First-principles data

| Formula | Symmetry | Functional | Result |
|---|---|---|---|
| PdBr₄Cl₂ | Immm | r²SCAN+rVV10 | V/N 28 Å^3/atom |
| La₂H₃ | P3̄m1 | r²SCAN+rVV10 | largest plasma energy ħω_p along any direction 3.17 eV; ħω_p,max − ħω_p,min 0.40 eV |
| Nd₄N₃S | Pm3̄m | DFT (PBEsol) | mean linear thermal expansion coefficient at 300 K (full QHA, PBEsol) 18.2 ×10⁻⁶ K⁻¹; degree of compensation of positive thermal expansion by NTE modes at T = 300 K, calculated with PBEsol 0.0 % |
| RbCsO₂ | Pmmn | DFT (r2SCAN) | calculated energy gap 2.2 eV |